{"compound": "α-cristobalite SiO2(101) with 4.9 single silanols per nm²", "system": "reaction O-SiH2Me* + NH3 → O-SiHMe(NH2)* + H2 (co-reactant's ligand exchange; following O-H* + SiH3Me → O-SiH2Me* + H2; the grafted Si is bonded to one O of the surface), 1.63 nm² cell", "method": "RPBE//r²SCAN+rVV10", "remark": "not checked against measurements", "adsorption energy before reaction (negative if bound) [eV]": -0.38, "reaction energy (from the separated reactants to the separated products) [eV]": -0.60, "reaction energy (from the separated reactants to the adsorbed products, before desorption) [eV]": -0.59, "desorption energy of the gaseous product [eV]": -0.01}